First-principles data

Task: estimate the r2SCAN result for Os3As4S2 (P21/c).
Answer: mass per unit volume 10.16 g/cc, signed distance to the hull of all other phases (positive above) 137 meV atom⁻¹, cohesive energy 4.89 eV/atom and DOS at E_F 0.23 per eV per atom

Q: What does r2SCAN+rVV10 give for Bi2HgO4 (P21/c)?
A: The calculated band gap E_g is 2.4 eV.

Task: estimate the r2SCAN result for the (100) facet of VIr4Be3 (Pmmn).
Answer: γ_surf 3.0 J m⁻²

Q: What does r2SCAN give for Co10AlB3 (Fm-3m)?
A: The rigidity modulus is 82 GPa and the modulus of elasticity is 220 GPa.

Q: What does r2SCAN give for the (001) facet of Ba2Ca2Cu3O8 (I4/mmm) (remark: on (001), nearest to Ba and O)?
A: The r2SCAN activation energy for H2 dissociation from the gas phase is 0.21 eV, the energy barrier for H2 dissociation from the molecularly adsorbed state (r²SCAN) is 0.29 eV and the H2 dissociation TS energy (r2SCAN) is 0.21 eV.

Task: estimate the r2SCAN+U result for Ni37Os2O40 (P1).
Answer: mean atomic volume 9 Å³/atom

Task: estimate the r2SCAN+U result for CuScTi10O22 (C2/m).
Answer: enthalpy of formation -3.2 eV/atom

Q: What does HSE06 give for ZnMoO4 (P2/c)?
A: The magnetic moment is 0.0 μB/atom.